Simulation summary

Mg3Pd2Ga2 (space group #166)
functional: r²SCAN
elastic modulus c11: 182 GPa
elastic modulus c12: 93.8 GPa
elastic modulus c13: 35.0 GPa
elastic modulus c33: 128 GPa
elastic modulus c44: 33.3 GPa
elastic modulus c14: 3.8 GPa